Relaxed structures from a DFT study of Ni on Al's site at the threading mixed (a+c) dislocation in AlN (P63mc)

They can include metastable forms and reference structures, such as a clean host or a free molecule. Learned potentials proposed many of the starting structures, and made any amorphous part.

The defect in the dipole's cell (Al335N336Ni, charge -2, net moment 1 μB), relaxed in r2SCAN:
672
Lattice="18.421 -18.8895 1.8583 18.7425 18.8895 -2.6399 0 0 9.9566" pbc="T T T"
N 16.705 11.739 -1.474
N 22.889 11.658 -1.547
Al 27.513 7.209 -1.403
N 19.826 11.698 -1.428
N 15.29 14.498 -1.375
Al 25.943 9.846 -1.27
N 18.455 14.419 -1.256
N 21.546 14.377 -1.285
Al 24.449 7.203 -1.072
Al 13.499 9.947 -1.14
Al 26.105 4.567 -1.034
Al 15.114 7.205 -0.99
Al 22.877 9.871 -0.998
Al 24.457 12.519 -1.022
N 20.383 17.097 -0.985
N 17.308 17.151 -0.982
Al 18.264 7.215 -0.877
Al 21.375 7.201 -0.903
Al 16.654 9.923 -0.938
Al 19.786 9.896 -0.89
Al 15.133 12.662 -0.938
Al 16.842 4.515 -0.787
Al 19.97 4.518 -0.757
Al 23.055 4.516 -0.829
Al 18.291 12.603 -0.8
Al 21.399 12.57 -0.825
Al 34.466 0.995 -0.668
Al 24.873 1.85 -0.653
Al 27.933 2.014 -0.728
Al 31.349 1.308 -0.615
Al 18.695 1.819 -0.565
Al 21.788 1.818 -0.586
Al 16.929 15.339 -0.618
Al 20.05 15.286 -0.586
N 31.958 4.803 -0.532
Al 23.608 -0.877 -0.361
Al 26.688 -0.803 -0.38
Al 18.888 18.012 -0.29
Al 33.35 3.734 -0.175
Al 25.49 -3.559 -0.085
Al 9.438 0.45 -0.063
N 30.415 -4.283 0.007
N 7.092 4.411 -0.012
Al 6.544 0.776 0.055
Al 3.482 0.867 0.055
Al 27.208 -6.223 0.209
Al 13.183 -3.681 0.237
Al 28.727 -3.354 0.192
N 8.835 7.095 0.314
Al 5.421 3.536 0.386
N 28.84 4.696 0.357
N 10.375 4.266 0.491
N 27.419 7.282 0.472
N 10.407 9.906 0.475
Al 30.36 -6.12 0.564
N 8.711 -4.67 0.629
Al 8.616 3.431 0.607
Ni 30.628 4.087 0.602
N 25.888 9.896 0.614
Al 11.768 -6.376 0.703
Al 7.191 6.205 0.707
N 11.966 7.11 0.666
N 7.169 -7.278 0.79
N 26.016 4.56 0.842
N 24.41 7.215 0.814
N 13.522 9.936 0.777
N 32.675 -1.598 0.899
Al 29.006 6.403 0.876
N 15.128 7.189 0.923
N 22.847 9.891 0.894
N 24.404 12.566 0.866
Al 10.258 -9.028 0.968
Al 10.268 -3.889 0.994
N 13.682 4.409 0.975
N 18.271 7.207 1.027
N 21.365 7.2 0.993
Al 27.465 9.018 1.039
N 16.664 9.92 0.969
N 19.778 9.904 1.01
N 15.154 12.661 0.972
Al 32.199 -3.395 1.077
N 16.859 4.494 1.121
N 19.977 4.504 1.143
N 23.04 4.504 1.063
Al 10.362 6.123 1.054
N 18.282 12.617 1.103
N 21.368 12.597 1.071
Al 8.741 -6.422 1.2
N 5.812 -4.576 1.164
N 29.665 -1.087 1.189
N 34.507 1.027 1.234
N 24.9 1.812 1.247
N 27.999 1.943 1.153
Al 11.938 8.972 1.209
N 31.417 1.253 1.285
N 12.505 1.611 1.34
N 15.614 1.762 1.326
N 18.713 1.799 1.338
N 21.806 1.798 1.316
Al 25.988 6.343 1.31
N 20.008 15.317 1.316
N 16.901 15.353 1.288
Al 27.605 3.743 1.379
Al 13.558 6.258 1.429
Al 24.409 8.985 1.374
Al 13.514 11.783 1.368
N 7.791 -1.971 1.5
N 20.537 -0.91 1.549
N 23.623 -0.907 1.538
N 26.711 -0.866 1.525
Al 15.076 9.022 1.468
Al 22.904 11.653 1.541
N 4.719 -1.837 1.602
N 11.328 -1.323 1.642
N 14.362 -0.992 1.644
N 17.45 -0.918 1.581
Al 34.249 -0.799 1.584
Al 12.164 3.439 1.552
Al 16.718 6.314 1.607
Al 19.844 6.31 1.644
Al 22.934 6.301 1.553
Al 18.221 9.013 1.588
Al 21.332 8.989 1.559
Al 16.687 11.727 1.595
N 18.848 18.05 1.609
N 22.319 -14.39 1.706
N 19.203 -14.339 1.708
Al 7.373 -3.752 1.726
Al 15.328 3.583 1.729
Al 24.62 3.622 1.658
N 33.343 3.773 1.71
Al 19.822 11.688 1.65
Al 15.245 14.456 1.678
N 16.157 -14.271 1.841
N 19.253 -3.613 1.766
N 22.354 -3.621 1.752
N 25.488 -3.606 1.825
Al 31.253 -0.567 1.754
N 9.413 0.481 1.799
Al 18.459 3.613 1.789
Al 21.558 3.607 1.767
Al 18.426 14.394 1.815
Al 21.529 14.357 1.797
Al 18.822 -17.978 1.926
N 20.927 -11.687 1.866
N 24.076 -11.74 1.935
N 17.827 -11.642 1.949
N 22.548 -9.022 1.942
N 20.943 -6.317 1.886
N 24.068 -6.326 1.935
N 16.182 -3.63 1.871
N 6.554 0.815 1.945
Al 26.549 0.981 1.89
N 19.429 -8.99 1.955
N 17.848 -6.303 1.963
Al 4.379 -3.646 1.977
Al 14.134 0.836 2.021
N 3.506 0.895 1.954
Al 17.21 0.898 2.004
Al 20.302 0.905 1.991
Al 23.406 0.913 1.956
Al 29.77 1.958 2.011
Al 33.015 1.977 1.978
N 16.344 -8.967 2.115
N 25.692 -9.039 2.071
N 27.211 -6.295 2.119
N 13.157 -3.751 2.104
N 28.668 -3.586 2.101
Al 17.266 17.12 2.089
Al 20.348 17.072 2.09
Al 20.718 -15.297 2.201
N 14.757 -11.576 2.201
N 14.781 -6.332 2.181
Al 19.033 -1.802 2.223
Al 22.124 -1.801 2.203
Al 25.227 -1.767 2.212
Al 28.33 -1.708 2.24
Al 11.172 0.523 2.187
Al 17.643 -15.258 2.266
Al 15.959 -1.822 2.292
Al 9.493 -1.503 2.34
Al 6.336 -1.021 2.279
Al 3.228 -0.926 2.328
N 5.446 3.571 2.294
Al 19.358 -12.583 2.433
Al 22.465 -12.619 2.421
N 13.262 -8.953 2.429
Al 20.827 -4.506 2.391
Al 23.948 -4.497 2.422
Al 12.907 -1.963 2.401
Al 20.979 -9.904 2.51
Al 19.408 -7.2 2.527
Al 22.511 -7.212 2.507
N 30.408 -6.161 2.482
Al 17.75 -4.504 2.46
N 8.628 3.432 2.496
N 30.272 3.681 2.493
Al 16.287 -12.538 2.593
N 11.702 -11.563 2.632
Al 17.892 -9.882 2.603
Al 24.102 -9.934 2.564
Al 25.647 -7.207 2.62
N 11.713 -6.328 2.582
Al 27.109 -4.454 2.587
Al 2.014 1.801 2.646
Al 31.841 4.594 2.649
N 7.22 6.223 2.617
Al 16.347 -7.199 2.687
Al 14.724 -4.547 2.655
Al 8.186 1.589 2.653
Al 5.1 1.741 2.653
Al 27.246 -9.949 2.764
N 10.196 -8.975 2.848
N 10.142 -3.648 2.763
N 28.935 6.407 2.758
Al 14.832 -9.849 2.852
Al 28.8 -7.124 2.88
N 27.413 9.003 2.924
Al 13.261 -12.491 2.983
Al 13.295 -7.201 3.001
N 32.157 -3.454 2.961
N 10.418 6.122 2.977
N 8.683 -6.351 3.079
Al 11.704 -4.545 3.1
Al 30.401 -4.304 3.06
Al 7.092 4.373 3.05
N 11.972 8.956 3.127
Al 11.781 -9.845 3.244
N 25.922 6.319 3.203
N 27.464 3.656 3.254
N 13.585 6.241 3.34
N 24.366 8.974 3.265
N 13.543 11.783 3.287
Al 10.259 -7.24 3.446
N 12.145 3.449 3.445
Al 29 4.658 3.408
N 22.885 6.283 3.449
Al 8.804 7.088 3.375
N 15.094 9.016 3.379
N 22.887 11.66 3.431
N 34.217 -0.768 3.48
N 16.712 6.299 3.513
N 19.815 6.294 3.545
N 18.219 9.01 3.492
N 21.31 8.984 3.455
Al 10.38 9.914 3.537
N 16.705 11.738 3.504
N 7.276 -3.662 3.593
N 31.267 -0.566 3.63
N 15.304 3.561 3.636
N 24.534 3.588 3.551
Al 10.422 4.298 3.578
Al 27.478 7.253 3.573
N 19.825 11.698 3.55
N 15.295 14.495 3.598
Al 8.83 -4.62 3.748
N 18.42 3.587 3.693
N 21.499 3.577 3.666
Al 11.949 7.127 3.727
Al 25.932 9.862 3.71
N 18.456 14.418 3.721
N 21.545 14.378 3.693
N 18.851 -17.948 3.829
N 26.434 0.936 3.789
N 29.556 1.339 3.804
Al 13.498 9.945 3.838
Al 7.213 -7.253 3.888
N 4.315 -3.599 3.869
N 14.106 0.801 3.916
N 17.17 0.865 3.903
N 20.249 0.871 3.892
N 23.335 0.874 3.857
N 33.025 2.037 3.864
Al 24.435 7.21 3.905
Al 32.619 -1.665 3.958
Al 13.659 4.454 4.037
Al 26.051 4.58 3.952
Al 15.113 7.205 3.988
Al 16.653 9.922 4.04
Al 22.872 9.874 3.981
Al 24.453 12.525 3.958
Al 15.134 12.659 4.04
N 17.299 17.149 3.993
N 20.38 17.097 3.993
N 20.739 -15.269 4.104
N 18.988 -1.834 4.122
N 22.074 -1.836 4.104
N 25.167 -1.811 4.113
N 28.252 -1.703 4.121
N 11.155 0.555 4.062
Al 18.262 7.215 4.101
Al 21.37 7.203 4.075
Al 19.784 9.897 4.089
N 17.653 -15.225 4.163
N 15.915 -1.859 4.189
N 9.431 -1.385 4.244
N 6.28 -0.966 4.182
N 3.179 -0.88 4.228
Al 27.896 2.024 4.213
Al 16.84 4.516 4.192
Al 19.963 4.518 4.222
Al 23.035 4.519 4.151
Al 18.291 12.603 4.179
Al 21.397 12.572 4.153
N 19.365 -12.56 4.33
N 22.481 -12.595 4.325
Al 5.824 -4.596 4.261
N 20.794 -4.529 4.291
N 23.926 -4.523 4.33
N 12.886 -2.017 4.281
Al 34.477 0.983 4.309
Al 31.427 1.199 4.302
Al 24.865 1.846 4.316
N 20.977 -9.894 4.41
N 19.384 -7.206 4.424
N 22.502 -7.22 4.411
N 17.707 -4.53 4.354
Al 12.506 1.676 4.41
Al 15.599 1.793 4.4
Al 18.694 1.819 4.413
Al 21.785 1.817 4.391
Al 16.935 15.336 4.362
Al 20.051 15.285 4.393
Al 17.352 -17.038 4.546
N 16.286 -12.51 4.483
N 17.877 -9.869 4.496
N 24.114 -9.928 4.473
N 25.657 -7.216 4.535
N 14.663 -4.579 4.54
N 27.102 -4.465 4.501
Al 29.568 -0.481 4.458
N 8.138 1.652 4.545
N 1.979 1.843 4.545
N 16.306 -7.207 4.576
Al 7.736 -2.043 4.6
Al 20.52 -0.891 4.626
Al 23.604 -0.881 4.616
Al 26.664 -0.802 4.601
N 5.064 1.788 4.552
N 31.846 4.686 4.561
N 27.273 -9.961 4.682
N 14.798 -9.847 4.739
Al 4.684 -1.868 4.679
Al 11.294 -1.21 4.737
Al 14.348 -0.951 4.72
Al 17.436 -0.894 4.659
Al 18.885 18.011 4.688
Al 19.223 -14.373 4.789
Al 22.332 -14.418 4.779
N 28.828 -7.145 4.801
Al 19.243 -3.596 4.845
Al 22.338 -3.6 4.828
Al 33.375 3.707 4.792
Al 16.165 -14.316 4.923
N 13.23 -12.472 4.872
Al 20.936 -11.701 4.943
N 13.24 -7.221 4.885
Al 25.466 -3.564 4.9
Al 9.438 0.45 4.914
Al 17.851 -11.666 5.031
Al 24.069 -11.75 5.004
Al 19.437 -8.992 5.035
Al 22.543 -9.018 5.016
Al 17.853 -6.295 5.047
Al 20.937 -6.305 4.964
Al 24.054 -6.305 5.007
N 11.62 -4.623 4.969
N 30.388 -4.305 4.958
Al 16.182 -3.606 4.956
Al 6.544 0.776 5.033
Al 3.482 0.867 5.033
N 7.092 4.412 4.967
N 11.733 -9.851 5.125
Al 25.674 -9.027 5.141
Al 28.655 -3.47 5.096
Al 16.365 -8.978 5.204
Al 27.191 -6.245 5.196
Al 13.182 -3.68 5.215
Al 14.805 -11.631 5.292
N 10.2 -7.264 5.325
Al 14.803 -6.318 5.275
N 28.93 4.684 5.258
N 8.836 7.098 5.293
Al 5.421 3.537 5.365
Al 13.308 -8.981 5.523
Al 30.357 -6.123 5.539
N 10.375 4.268 5.469
N 27.431 7.268 5.453
N 10.408 9.915 5.454
N 8.71 -4.662 5.609
Al 8.615 3.432 5.585
Al 30.5 3.883 5.56
N 11.966 7.113 5.645
N 25.893 9.89 5.595
Al 11.77 -11.609 5.729
Al 11.767 -6.37 5.681
Al 7.192 6.207 5.686
N 7.163 -7.266 5.769
N 26.054 4.564 5.83
N 24.413 7.214 5.792
N 13.521 9.941 5.755
N 24.407 12.564 5.845
Al 10.252 -9.014 5.947
N 32.642 -1.605 5.866
Al 29.015 6.408 5.858
N 15.128 7.19 5.901
N 16.664 9.922 5.947
N 22.848 9.89 5.873
N 15.155 12.667 5.949
Al 10.268 -3.881 5.976
N 13.681 4.41 5.954
N 23.047 4.508 6.043
Al 10.362 6.124 6.033
N 18.271 7.207 6.005
N 21.367 7.201 5.971
Al 27.471 9.012 6.02
N 19.778 9.904 5.988
N 21.368 12.596 6.05
N 5.811 -4.572 6.143
Al 32.222 -3.412 6.068
N 27.952 1.963 6.086
N 16.859 4.494 6.1
N 19.979 4.505 6.122
N 18.283 12.618 6.082
Al 8.738 -6.414 6.178
N 34.504 1.027 6.214
N 31.466 1.332 6.18
N 24.884 1.823 6.216
Al 11.938 8.975 6.188
N 29.555 -0.524 6.318
N 12.505 1.611 6.318
N 15.613 1.762 6.304
N 18.711 1.8 6.316
N 21.802 1.801 6.293
Al 25.99 6.347 6.298
Al 13.516 11.789 6.347
N 20.009 15.317 6.295
N 16.904 15.355 6.268
N 17.323 -16.997 6.445
Al 27.65 3.756 6.384
Al 13.558 6.259 6.408
Al 15.075 9.024 6.447
Al 24.409 8.984 6.354
N 7.79 -1.968 6.48
N 20.534 -0.909 6.527
N 23.614 -0.901 6.515
N 26.66 -0.823 6.482
Al 12.165 3.439 6.531
Al 22.936 6.304 6.534
Al 21.332 8.989 6.538
Al 22.905 11.653 6.52
N 4.717 -1.835 6.58
N 11.326 -1.326 6.62
N 14.36 -0.993 6.623
N 17.449 -0.918 6.56
Al 34.249 -0.801 6.563
Al 24.632 3.631 6.635
Al 16.718 6.315 6.586
Al 19.845 6.311 6.624
Al 18.221 9.014 6.567
Al 16.687 11.729 6.574
Al 19.822 11.688 6.629
N 18.855 18.05 6.585
N 22.318 -14.388 6.684
N 19.2 -14.338 6.685
Al 7.372 -3.748 6.706
N 19.253 -3.614 6.745
N 22.355 -3.619 6.732
Al 31.315 -0.514 6.723
Al 15.328 3.583 6.708
Al 21.562 3.61 6.746
N 33.39 3.772 6.664
Al 15.249 14.463 6.668
N 16.142 -14.269 6.809
N 20.928 -11.686 6.844
N 16.181 -3.631 6.849
N 25.492 -3.587 6.808
N 9.413 0.483 6.777
Al 18.46 3.613 6.767
Al 18.427 14.395 6.795
Al 21.53 14.356 6.776
Al 18.824 -17.978 6.906
N 24.078 -11.737 6.914
N 17.829 -11.644 6.925
N 19.43 -8.99 6.933
N 22.55 -9.019 6.921
N 17.848 -6.305 6.942
N 20.944 -6.317 6.865
N 24.072 -6.319 6.913
N 6.554 0.816 6.923
N 3.506 0.896 6.932
Al 23.399 0.92 6.934
Al 26.511 1.012 6.875
Al 29.629 1.447 6.897
Al 4.378 -3.644 6.955
N 28.687 -3.481 6.986
Al 14.134 0.835 6.999
Al 17.209 0.898 6.982
Al 20.3 0.906 6.969
Al 33.024 1.998 6.985
N 16.343 -8.973 7.093
N 25.697 -9.027 7.052
N 27.224 -6.257 7.106
N 13.157 -3.754 7.083
Al 28.294 -1.614 7.144
Al 17.275 17.125 7.072
Al 20.351 17.073 7.069
Al 17.64 -15.257 7.238
Al 20.717 -15.297 7.179
N 14.769 -11.595 7.174
N 14.782 -6.335 7.16
Al 19.032 -1.802 7.201
Al 22.121 -1.798 7.182
Al 25.217 -1.752 7.199
Al 11.173 0.523 7.165
Al 15.958 -1.823 7.271
Al 9.489 -1.496 7.318
Al 6.334 -1.019 7.257
Al 3.227 -0.925 7.306
N 5.447 3.572 7.272
N 30.398 3.653 7.334
Al 19.361 -12.583 7.411
Al 22.466 -12.617 7.4
N 13.265 -8.963 7.407
Al 17.75 -4.505 7.439
Al 20.829 -4.506 7.37
Al 23.956 -4.491 7.402
Al 12.906 -1.965 7.38
Al 20.981 -9.903 7.488
Al 24.106 -9.928 7.543
Al 19.409 -7.2 7.505
Al 22.515 -7.209 7.485
N 30.407 -6.137 7.464
N 8.628 3.433 7.475
Al 16.301 -12.543 7.578
N 11.707 -11.576 7.601
Al 17.895 -9.883 7.581
Al 25.657 -7.188 7.601
N 11.715 -6.333 7.56
Al 14.724 -4.55 7.634
Al 27.149 -4.391 7.569
Al 8.186 1.59 7.632
Al 5.1 1.741 7.631
Al 2.014 1.802 7.624
Al 31.942 4.606 7.634
N 7.221 6.224 7.595
Al 27.248 -9.944 7.744
Al 16.347 -7.203 7.665
N 10.144 -3.653 7.746
N 28.974 6.323 7.735
Al 14.835 -9.857 7.832
N 10.202 -8.983 7.827
Al 13.28 -12.481 7.922
Al 28.804 -7.113 7.861
N 32.164 -3.446 7.942
N 27.428 8.974 7.901
Al 13.297 -7.208 7.979
Al 7.092 4.374 8.029
N 10.418 6.123 7.955
N 8.685 -6.356 8.057
Al 11.705 -4.55 8.079
Al 30.422 -4.285 8.061
N 11.973 8.957 8.105
Al 11.786 -9.855 8.226
N 27.545 3.643 8.238
N 25.937 6.309 8.181
N 24.371 8.967 8.242
N 13.586 6.241 8.318
N 13.546 11.785 8.263
Al 10.262 -7.246 8.424
N 12.146 3.449 8.423
N 22.893 6.281 8.428
Al 8.805 7.09 8.353
N 15.095 9.016 8.357
N 21.313 8.983 8.434
N 34.238 -0.758 8.453
N 24.563 3.59 8.522
Al 29.161 4.551 8.492
N 16.713 6.299 8.492
N 19.819 6.294 8.523
N 18.22 9.01 8.47
Al 10.382 9.917 8.516
N 7.277 -3.663 8.572
N 31.325 -0.504 8.579
N 15.305 3.561 8.614
N 21.51 3.579 8.644
Al 10.423 4.298 8.556
Al 8.83 -4.625 8.725
N 18.424 3.588 8.671
Al 11.949 7.128 8.705
N 18.851 -17.949 8.807
N 4.317 -3.6 8.848
N 23.34 0.88 8.837
N 26.442 0.953 8.783
N 29.528 1.277 8.769
Al 7.215 -7.256 8.867
N 14.107 0.801 8.895
N 17.171 0.866 8.882
N 20.252 0.873 8.87
N 33.005 2.053 8.872
N 28.214 -1.688 8.998
Al 32.642 -1.618 8.965
N 11.155 0.555 9.04
Al 13.66 4.454 9.015
N 20.742 -15.269 9.082
N 17.663 -15.225 9.135
N 18.989 -1.834 9.1
N 22.077 -1.833 9.083
N 25.17 -1.799 9.101
Al 5.825 -4.597 9.24
N 15.916 -1.86 9.167
N 9.431 -1.384 9.221
N 6.281 -0.966 9.16
N 3.182 -0.881 9.206
N 19.368 -12.559 9.309
N 22.482 -12.594 9.303
N 17.708 -4.53 9.333
N 20.799 -4.527 9.27
N 23.938 -4.518 9.309
N 12.886 -2.019 9.259
N 20.979 -9.893 9.389
N 19.386 -7.205 9.402
N 22.506 -7.217 9.389
Al 29.605 -0.56 9.398
Al 12.506 1.676 9.388
Al 15.599 1.793 9.379
Al 17.353 -17.037 9.524
N 16.294 -12.51 9.465
N 17.879 -9.868 9.474
N 24.117 -9.924 9.451
N 25.667 -7.203 9.513
N 14.663 -4.581 9.518
N 27.158 -4.424 9.485
N 8.138 1.651 9.523
N 1.979 1.843 9.524
N 5.065 1.787 9.531
N 16.307 -7.209 9.554
Al 7.737 -2.043 9.578
Al 17.436 -0.894 9.637
Al 20.522 -0.89 9.605
N 27.275 -9.958 9.66
N 14.801 -9.851 9.716
Al 4.685 -1.869 9.657
Al 11.294 -1.21 9.716
Al 14.348 -0.952 9.698
Al 19.228 -14.373 9.768
Al 22.333 -14.417 9.758
N 13.239 -12.476 9.778
N 28.837 -7.14 9.778
Al 19.245 -3.596 9.823
Al 22.346 -3.598 9.804
Al 16.19 -14.315 9.913
Al 20.937 -11.7 9.922
N 13.241 -7.229 9.863
Al 20.94 -6.304 9.942
N 11.623 -4.629 9.948
Al 16.182 -3.607 9.934
Al 17.855 -11.663 10.014
Al 24.07 -11.747 9.982
Al 19.438 -8.991 10.014
Al 22.544 -9.015 9.994
Al 17.854 -6.295 10.025
Al 24.06 -6.301 9.986
N 11.739 -9.876 10.105
Al 25.678 -9.021 10.117
Al 16.366 -8.979 10.183
Al 14.798 -11.637 10.272
N 10.204 -7.276 10.303
Al 14.802 -6.321 10.253
Al 13.308 -8.989 10.502
Al 11.792 -11.646 10.712
N 17.322 -16.995 11.421
